Simulation summary

With vdW-DF-cx, we obtain for Co2RhNi (P3m1) a density of electronic states g(E) within roughly 0.2 eV on either side of the Fermi level of 1.176 states/eV per atom, a Fermi-surface average of vF of 2.743 10⁵ m/s, a spin polarisation in the vicinity of the Fermi level of -29.37 % and a largest single-site spin moment (m_max) of 1.676 μB.
With MACE-MPA-0 (machine-learned potential), we obtain for Hg2MgSTe2 (P3m1) a V/N of 33.0 Å3/atom.